DFT results

Tl<sub>2</sub>In<sub>2</sub>BrCl<sub>5</sub> (No. 1)
functional: DFT-PBEsol
formation energy: -1.01 eV/atom

NaLi<sub>2</sub>Se<sub>9</sub> (No. 44)
functional: MACE-MPA-0 (machine-learned potential)
formation energy: -0.38 eV/atom

CdPbAsSb (Cc)
functional: SevenNet-0 (machine-learned potential)
G<sub>VRH</sub>: 5.53 GPa
modulus of elasticity (Hill average): 15.70 GPa
Poisson's ratio (Voigt–Reuss–Hill average): 0.419
longitudinal wave velocity of the polycrystalline aggregate: 2.537 km/s
isotropic aggregate V<sub>S</sub>: 0.948 km/s
elastic-constant Debye temperature T<sub>D</sub>: 98.10 K

SrCu2GeS2Se2 (C2)
functional: DFT-r2SCAN
volume: 22.6 Å³/atom

AuIrSe<sub>2</sub> (No. 166)
functional: PET-OMat-S (machine-learned potential)
remark: without LO-TO splitting
highest-frequency Γ mode without LO–TO splitting: 267 cm^-1

Ti<sub>4</sub>TaAg<sub>3</sub>Al<sub>2</sub> (No. 99)
functional: MACE-MPA-0 (machine-learned potential)
C<sub>44</sub>: 83.73 GPa
Poisson's ratio (Voigt–Reuss–Hill average): 0.330
longitudinal wave velocity of the polycrystalline aggregate: 5.203 km/s
isotropic aggregate V<sub>S</sub>: 2.622 km/s
elastic-constant Debye temperature T<sub>D</sub>: 341.0 K

In2Ag2SnSb (P4mm)
functional: DFT-PBEsol
lowest q = 0 optical phonon frequency ν<sub>opt</sub> (minus sign if imaginary): 29.63 cm^-1

GeZr<sub>3</sub>O<sub>8</sub> (No. 121)
functional: DFT-r2SCAN
formation energy: -3.27 eV/atom